| Formula | Space group | Functional | Result |
|---|---|---|---|
| SrPb2Br6·5H2O | C2/c | r²SCAN | elastic constant C44 7.2 GPa; elastic constant C55 9.3 GPa; elastic constant C66 9.3 GPa; elastic constant C15 0.2 GPa; elastic constant C25 1.1 GPa; elastic constant C35 -2.9 GPa |
| C4H12O3P2 | C2/c | r2SCAN+rVV10 | compression modulus 12 GPa |